Q: What does r²SCAN+rVV10//rev-vdW-DF2 give for the dissociation of adsorbed CHC(O)CC(O)O into adsorbed CC(O)CC(O)O and H on Ir(100) (remark: the same calculation in rev-vdW-DF2 missed its lab check)?
A: The activation barrier relative to the adsorbed reactant is 0.95 eV.

Q: What does r²SCAN+rVV10 give for the reaction O-VOCl2* + H → O-VOCl* + HCl (ligand's removal by a hydrogen atom; following O-H* + VOCl3 → O-VOCl2* + HCl; the grafted V is bonded to one O of the surface) on α-cristobalite SiO2(101) with 4.9 single Si-OH groups per nm² (1.63 nm² supercell)?
A: The TS distance between the H and Cl atoms that become bonded is 2.27 Å, the d(V–Cl) at the TS (bond cleaved) is 2.15 Å and the lower bound on the imaginary mode frequency at the first-order saddle point is 317 cm^-1.